Ga2SeS in No. 186 (+0.75% biaxial strain in the (0001) plane) was studied in revPBE+D3, where its harmonic mean of the directional hole effective masses equals 0.304 mₑ, its E_strained − E_unstrained equals 0.839 meV atom⁻¹ and its avg. in-plane stress (+ = tension) equals 0.858 GPa.

RbLiS in No. 129 was studied in PBEsol, where its harmonic mean of the directional hole effective masses equals 1.047 mₑ.

scandium aluminate (ScAlO3) in No. 155 (-2.4% uniaxial strain along [0001]) was studied in optB88-vdW, where its harmonic mean of the directional hole effective masses equals 1.162 mₑ.

Within optB88-vdW, HfPtSi in No. 216 is found to have a harmonic mean of the directional hole effective masses of 0.413 mₑ, a polycrystalline shear modulus in the Voigt-Reuss-Hill approximation of 62.85 GPa, a Young's modulus E in the Hill approximation of 167.0 GPa, a C11 of 223.2 GPa and a C12 of 131.4 GPa.

Within AM05, CsRbF2 in No. 123 (remark: doubtful) is found to have a harmonic mean of the directional hole effective masses of 1.926 mₑ.

Within mBJ, Ti5SiN8 in F-43m (-1% biaxial strain in the (001) plane) is found to have a harmonic mean of the directional hole effective masses of 0.818 mₑ.

InGa2PAs2 in No. 44 was studied in PBE, where its harmonic mean of the directional hole effective masses equals 0.080 mₑ.

scandium tantalate (ScTaO4) in No. 88 (+3.38% shear strain between [110] and [001]) was studied in r2SCAN, where its harmonic mean of the directional hole effective masses equals 1.796 mₑ, its E_strained − E_unstrained equals 0.512 meV atom⁻¹ and its tangential stress equals 0.409 GPa.

InGaAl2O6 in No. 146 was studied in PW91 (remark: doubtful), where its harmonic mean of the directional hole effective masses equals 1.666 mₑ.

Within WC, thallium arsenic selenide (Tl3AsSe3) in No. 160 (+1% biaxial strain in the (10-10) plane) is found to have a harmonic mean of the directional hole effective masses of 0.419 mₑ, an E_strained − E_unstrained of 0.662 meV atom⁻¹ and an avg. in-plane stress (+ = tension) of 0.350 GPa.

Within r²SCAN+rVV10, LaLuTa2O8 in No. 5 (-1.2% biaxial strain in the (100) plane) (remark: doubtful) is found to have a harmonic mean of the directional hole effective masses of 2.307 mₑ.

Ga4PAs3 in Amm2 (-3% biaxial strain in the (001) plane) was studied in PBEsol, where its harmonic mean of the directional hole effective masses equals 0.120 mₑ, its E_strained − E_unstrained equals 16.06 meV atom⁻¹ and its avg. in-plane stress (+ = tension) equals -4.054 GPa.

Within rev-vdW-DF2, GeBi2Sb2Te7 in No. 156 (+1% biaxial strain in the (0001) plane) (remark: doubtful: the gap is so narrow that the bands may be inverted) is found to have a harmonic mean of the directional hole effective masses of 0.057 mₑ.

Within mBJ, SiGeO4 in No. 14 (+1.5% biaxial strain in the (001) plane) is found to have a harmonic mean of the directional hole effective masses of 1.562 mₑ.

Y2HfZrO7 in No. 8 (on the lattice of Y2HfGeO7) was studied in PW91 (remark: doubtful), where its harmonic mean of the directional hole effective masses equals 1.859 mₑ.

Within PBEsol, GeSiN2O in No. 8 (remark: doubtful) is found to have a harmonic mean of the directional hole effective masses of 2.857 mₑ.

Ca3SiTe in No. 187 was studied in r2SCAN, where its harmonic mean of the directional hole effective masses equals 0.156 mₑ.

berlinite (aluminum phosphate) (at 10 GPa) was studied in PBE, where its harmonic mean of the directional hole effective masses equals 3.843 mₑ.

MgHgZnTe3 in No. 44 was studied in PBEsol, where its harmonic mean of the directional hole effective masses equals 0.172 mₑ.

Within rVV10, CdZnS2 in No. 187 (remark: doubtful: the gap is so narrow that the bands may be inverted) is found to have a harmonic mean of the directional hole effective masses of 6.776 mₑ.

Within optB88-vdW, cubic perovskite potassium calcium chloride (remark: doubtful) is found to have a harmonic mean of the directional hole effective masses of 1.764 mₑ.

Li3Cu5O4 in No. 5 was studied in PBEsol (remark: doubtful), where its harmonic mean of the directional hole effective masses equals 1.002 mₑ.

Within PBE, SrPbTi2O6 in No. 99 is found to have a harmonic mean of the directional hole effective masses of 0.506 mₑ.

spinel magnesium orthosilicate was studied in PBE (remark: doubtful), where its harmonic mean of the directional hole effective masses equals 7.007 mₑ.

Within r2SCAN, Mg6CdZnO8 in No. 65 (remark: doubtful) is found to have a harmonic mean of the directional hole effective masses of 0.711 mₑ.

Mg3Zr2O7 in No. 139 was studied in PBE, where its harmonic mean of the directional hole effective masses equals 1.942 mₑ.

Within LDA, GeSiN2 in No. 156 is found to have a harmonic mean of the directional hole effective masses of 0.525 mₑ.

Within PBE, tetragonal strontium zirconate in No. 140 (+1.6% uniaxial strain along [001]) (remark: doubtful) is found to have a harmonic mean of the directional hole effective masses of 2.507 mₑ.

Ga4InN5 in No. 166 was studied in PBEsol (remark: doubtful), where its harmonic mean of the directional hole effective masses equals 0.627 mₑ.

Within PBE, Tl6SeO6 in No. 148 is found to have a harmonic mean of the directional hole effective masses of 1.225 mₑ.

Cs2ScTlCl6 in No. 225 (+1.6% biaxial strain in the (001) plane, other dimensions held) was studied in PBEsol, where its harmonic mean of the directional hole effective masses equals 0.682 mₑ, its E_strained − E_unstrained equals 2.359 meV atom⁻¹ and its avg. in-plane stress (+ = tension) equals 0.797 GPa.

Within PBEsol+U, ScCu2InO4 in No. 12 (+3% biaxial strain in the (010) plane, other dimensions held) (remark: doubtful) is found to have a harmonic mean of the directional hole effective masses of 3.637 mₑ.